Ca₆Ir₂In [Immm] by r²SCAN -> mean net atomic charge of Ca from Bader analysis 1.20 e, mean net atomic charge of Ir from Bader analysis -2.64 e, mean net atomic charge of In from Bader analysis -1.95 e
C14H16CdN2O6 [P21/c] by r²SCAN+rVV10 -> bandgap pressure coefficient α_P -10.8 meV/GPa, calculated band gap volume deformation potential 0.17 eV, calculated logarithmic volume derivative of the minimum direct bandgap -0.01 eV, bulk modulus B 15.5 GPa
La2Ir4InSi3 [P-4m2] by r²SCAN -> principal EFG component V_zz at the La site 9.13 ×10²¹ V/m², EFG asymmetry parameter η at the La site 0.11, magnitude of the La quadrupole coupling constant 45.5 MHz, highest nuclear quadrupole resonance frequency of lanthanum 9.73 MHz, principal EFG component V_zz at the In site -5.88 ×10²¹ V/m², EFG asymmetry parameter η at the In site 0.00
C15H6CuN7S [Pmn21] by r²SCAN+rVV10 shifted to the HSE06 gap -> n_a(589 nm) 2.44, n_b(589 nm) 2.07, n (E ∥ c, λ = 589 nm) 2.18